## Fe2O3 [No. 14]
r2SCAN+U results
net moment: 0.00 μB/atom
lab value: Fe2O3 (γ, spinel, Fd-3m): saturation moment per atom = 0.46 μB

## AlB2P3O12 [No. 9]
r2SCAN+rVV10 results
energy of formation: -2.59 eV/atom